Within PBE+U, Ag₂CoGeO₄ [#7] is found to have a formation energy per atom of -1.23 eV atom⁻¹.
Zn5S2SeTe2 [C2221] was studied in PBE, where its formation energy per atom equals -0.61 eV atom⁻¹.
La₂MoN₂O₂ [#187] was studied in PBEsol (remark: doubtful: it includes the strain energy of another functional's geometry), where its formation energy per atom equals -1.75 eV atom⁻¹.
Cs₂SiTe₄ [#2] was studied in PBE+D3(BJ), where its formation energy per atom equals -0.58 eV atom⁻¹.
Within revTPSS, CuGaO₂ [#123] (remark: doubtful: it includes the strain energy of another functional's geometry) is found to have a formation energy per atom of -0.85 eV atom⁻¹.
ordered In₀.₂₅Al₀.₇₅N [#156] was studied in revPBE+D3(BJ), where its formation energy per atom equals -0.93 eV atom⁻¹.
In experiments on V3Ge (Pm-3n), the formation enthalpy is -141.2 kJ/mol, or -0.3659 eV/atom (cubic, 298 K). A15 V₃Ge [#223] was studied in PBE, where its formation energy per atom equals -0.34 eV atom⁻¹.
Within rev-vdW-DF2, Ta₃Ti₂C₅ [#12] (remark: doubtful: it includes the strain energy of another functional's geometry) is found to have a formation energy per atom of -0.85 eV atom⁻¹.
Within PW91, CoNiO₂ [#227] (remark: doubtful: it includes the strain energy of another functional's geometry) is found to have a formation energy per atom of -0.55 eV atom⁻¹.
Experimentally, BP (cubic, F-43m) has a formation enthalpy of -27.6 kcal/mol (298 K). BP [#166] was studied in PBE, where its formation energy per atom equals -0.33 eV atom⁻¹.
An ultrathin sheet of TaSnS₄ was studied in PET-MAD-S 1.6 (machine-learned potential), where its formation energy per atom equals -0.83 eV atom⁻¹.
Within PBE, Re₃MoO₁₂ [#229] (remark: doubtful) is found to have a formation energy per atom of -1.68 eV atom⁻¹.
Within PET-OMat-S (machine-learned potential), PbSi₅C₅Sn [#156] (remark: doubtful: it includes the strain energy of another functional's geometry) is found to have a formation energy per atom of -0.08 eV atom⁻¹.
PbSnTi2O6 [P4/mmm] was studied in PBE (remark: doubtful: it includes the strain energy of another functional's geometry), where its formation energy per atom equals -2.19 eV atom⁻¹.
Within r2SCAN, FeCo₂Pt [#47] (remark: doubtful: it includes the strain energy of another functional's geometry) is found to have a formation energy per atom of -0.08 eV atom⁻¹.
CoNi₃Cu₈ [#221] was studied in PBE, where its formation energy per atom equals 0.49 eV atom⁻¹.
In experiments on Mg3Bi2 (P-3m1), the formation enthalpy is -132 kJ/mol (298 K, Knudsen effusion mass spectrometry). Within PET-OMAD-S (machine-learned potential), Mg₃Bi₂ [#224] is found to have a formation energy per atom of -0.11 eV atom⁻¹.
Within PET-MAD-S 1.6 (machine-learned potential), ordered HgS₀.₇₅Se₀.₂₅ [#156] is found to have a formation energy per atom of -0.23 eV atom⁻¹.
SrNiO₂ [#62] was studied in PBEsol, where its formation energy per atom equals -1.73 eV atom⁻¹.
ordered In₀.₂₅Ga₀.₇₅Te [#156] was studied in PET-OMat-S+D3(BJ) (machine-learned potential), where its formation energy per atom equals -0.29 eV atom⁻¹.
Within PBE+D3(BJ), WReS₂Te₂ [#187] is found to have a formation energy per atom of -0.34 eV atom⁻¹.
Within LDA, L12 AgPt3 [Pm-3m] is found to have a formation energy per atom of 0.02 eV atom⁻¹.
Within PBEsol, WMoS6 [P4/mmm] is found to have a formation energy per atom of -0.03 eV atom⁻¹.
Within PBEsol, Al5P3As2 [R3m] is found to have a formation energy per atom of -0.51 eV atom⁻¹.
Within r2SCAN+rVV10, Au₂CuAl [#119] is found to have a formation energy per atom of -0.25 eV atom⁻¹.
Within PBEsol, SiCO4 [P21] is found to have a formation energy per atom of -1.88 eV atom⁻¹.
TiGeSiN4 [Pm] was studied in PET-OMAD-S+D3(BJ) (machine-learned potential), where its formation energy per atom equals -0.93 eV atom⁻¹.
Within MACE-MPA-0 (machine-learned potential), K₂AgI₃ [#164] is found to have a formation energy per atom of -1.15 eV atom⁻¹.
NaLiLa₂Se₄ [#123] was studied in LDA (remark: doubtful: it includes the strain energy of another functional's geometry), where its formation energy per atom equals -1.63 eV atom⁻¹.
GaAlAsSb [#24] was studied in r2SCAN, where its formation energy per atom equals -0.37 eV atom⁻¹.
Within LDA, RbB₃C₅ [#38] (remark: doubtful: it includes the strain energy of another functional's geometry) is found to have a formation energy per atom of 0.19 eV atom⁻¹.
Within WC, SrIn2Ag [P4/mmm] (remark: doubtful: it includes the strain energy of another functional's geometry) is found to have a formation energy per atom of -0.27 eV atom⁻¹.